r2SCAN predicts that NaCd2AlO4 (I-42m) has a volume per atom of 14 Å³/atom.

r2SCAN gives La3CuO (Pnma) a volume per atom of 24 Å³/atom.

r2SCAN predicts that Au7Zn2Ga (C2/c) has a volume per atom of 17 Å³/atom.

r2SCAN gives Ti6O11(OH)2 (C2/m) a volume per atom of 12 Å³/atom.